Calculated properties

harmonic transition-state theory on RPBE//rev-vdW-DF2 predicts that the decomposition SiF3I* → SiF3* + I* over MnP-structured RhSi (011), Si termination, axes b < a < c has a lg(k_rev/s⁻¹) at 300 °C, site-normalised, unit coverages of -2.5 and a log10 of the reaction probability per incident gas molecule at 300 °C of -13.0. a collision-limit estimate on ωB97M-V//PBE0-D3(BJ) predicts that the gas-phase reaction Co2(CO)8 → 2 Co(CO)4 (remark: not checked against measurements; unsure, as CCSD(T) disagrees; the dimer is a loose pair; at the collision or kT/h limit) has a common logarithm of an upper bound on the high-pressure-limit rate constant in s⁻¹ at 200 °C of 13.0, a common logarithm of an upper bound on the high-pressure-limit rate constant in s⁻¹ at 300 °C of 13.1 and a common logarithm of an upper bound on the high-pressure-limit rate constant in s⁻¹ at 400 °C of 13.1.